## ZrSiO4 [I41/amd], Al on Zr's site
r2SCAN with HSE06 band edges results
unpaired electrons (charge +1): 0.00
unpaired electrons (charge 0): 1
unpaired electrons (charge -1): 0.00

## thorium nitride iodide [P4/nmm], V_N defect
r2SCAN+rVV10 with HSE06 band edges results
remark: further charges may be stable
unpaired electrons (charge +3): 0.00
unpaired electrons (charge +2): 1
unpaired electrons (charge +1): 0.00

## AgSnO₅P [C2/c], Hᵢ defect
r2SCAN with HSE06 band edges results
remark: further charges may be stable
unpaired electrons (charge +1): 0.00
unpaired electrons (charge 0): 1

## VZn₂N₃ [Cmc2₁], Nᵢ defect
r2SCAN with HSE06 band edges results
unpaired electrons (charge +2): 1
unpaired electrons (charge +1): 0.00
unpaired electrons (charge 0): 1
unpaired electrons (charge -1): 0.00

## Zr3O3N2 [Cmcm], Ni on Zr's site, site 4c at 0 0.19 0.25
r2SCAN with HSE06 band edges results
unpaired electrons (charge +1): 3
unpaired electrons (charge 0): 2
unpaired electrons (charge -1): 1
unpaired electrons (charge -2): 2
unpaired electrons (charge -3): 1
unpaired electrons (charge -4): 0.00

## beta-silicon nitride, P_N defect, site 6h at 0.33 0.3 0.25
r2SCAN with HSE06 band edges results
remark: further charges may be stable
unpaired electrons (charge +2): 0.00
unpaired electrons (charge +1): 1
unpaired electrons (charge 0): 0.00
unpaired electrons (charge -2): 0.00

## Y3ScO6 [Cmc21], Cl on O's site, site 8b at 0.16 0.01 0.27
r2SCAN with HSE06 band edges results
remark: further charges may be stable
unpaired electrons (charge +1): 0.00
unpaired electrons (charge 0): 1

## Ga₂Sr₃O₆ [I4/mmm], V_O defect, site 8g at 0 0.5 0.08
r2SCAN with HSE06 band edges results
unpaired electrons (charge +2): 0.00
unpaired electrons (charge +1): 1
unpaired electrons (charge 0): 0.00

## AgBi3O2(PO4)2 [P1], interstitial H
r2SCAN with HSE06 band edges results
unpaired electrons (charge +1): 0.00
unpaired electrons (charge 0): 1
unpaired electrons (charge -1): 0.00

## CdI2-type tin diselenide, V_Se defect
r2SCAN+rVV10 with HSE06 band edges results
remark: further charges may be stable
unpaired electrons (charge +2): 0.00
unpaired electrons (charge +1): 1
unpaired electrons (charge 0): 0.00

## ZnCa₅O₆ [C2/m], Zn_Ca defect, site 4g at 0 0.34 0
r2SCAN with HSE06 band edges results
remark: further charges may be stable
unpaired electrons (charge +1): 1
unpaired electrons (charge 0): 0.00

## AgYBaTe₃ [Cmcm], Co_Y defect
r2SCAN+rVV10 with HSE06 band edges results
remark: further charges may be stable
unpaired electrons (charge -1): 3
unpaired electrons (charge -2): 2

## BiMgVO5 [P21/c], Mo on V's site
r2SCAN with HSE06 band edges results
remark: further charges may be stable
unpaired electrons (charge +1): 0.00
unpaired electrons (charge 0): 1

## Bi₂BaB₄O₁₀ [P2₁/c], Si_B defect, site 4e at 0.22 0.58 0.33
r2SCAN with HSE06 band edges results
unpaired electrons (charge +1): 0.00
unpaired electrons (charge 0): 1
unpaired electrons (charge -1): 0.00

## Cu6NbVTe8 [P-42m], interstitial H
r2SCAN+rVV10 with HSE06 band edges results
unpaired electrons (charge +1): 0.00
unpaired electrons (charge 0): 1
unpaired electrons (charge -1): 0.00

## BeP2 [C2/c], C on P's site, site 8f at 0.17 0.06 0.92
r2SCAN with HSE06 band edges results
unpaired electrons (charge 0): 1
unpaired electrons (charge -1): 0.00

## CuP₂Se [Pbca], I_Se defect
r2SCAN+rVV10 with HSE06 band edges results
unpaired electrons (charge +1): 0.00
unpaired electrons (charge 0): 1
unpaired electrons (charge -1): 0.00

## epsilon-bismuth oxide [Pccn], S_O defect, site 8e at 0.13 0.06 0.83
r2SCAN with HSE06 band edges results
unpaired electrons (charge +3): 1
unpaired electrons (charge +2): 0.00
unpaired electrons (charge 0): 0.00
unpaired electrons (charge -2): 0.00

## Nb₄SnBa₆O₁₈ [R-3m], Sn_Nb defect, site 6c at 0 0 0.28
r2SCAN with HSE06 band edges results
remark: further charges may be stable
unpaired electrons (charge 0): 1
unpaired electrons (charge -1): 0.00

## Na₂KP₃O₉ [P-1], V_K defect
r2SCAN with HSE06 band edges results
remark: further charges may be stable
unpaired electrons (charge 0): 1
unpaired electrons (charge -1): 0.00

## Ca6Sb2AsP [P21/c], C on P's site
r2SCAN+rVV10 with HSE06 band edges results
unpaired electrons (charge +1): 2
unpaired electrons (charge 0): 1
unpaired electrons (charge -1): 0.00

## Cd₂SO₆H₂ [C2/c], Li_Cd defect
r2SCAN with HSE06 band edges results
remark: further charges may be stable
unpaired electrons (charge 0): 1
unpaired electrons (charge -1): 0.00

## Ag₃K₃As₂ [R-3m], V_As defect
r2SCAN+rVV10 with HSE06 band edges results
unpaired electrons (charge +1): 0.00
unpaired electrons (charge 0): 1

## Ba2GeO4 [P21/c], N on O's site, site 4e at 0.23 0.18 0.93
r2SCAN with HSE06 band edges results
unpaired electrons (charge +3): 2
unpaired electrons (charge +2): 1
unpaired electrons (charge +1): 0.00
unpaired electrons (charge 0): 1
unpaired electrons (charge -1): 0.00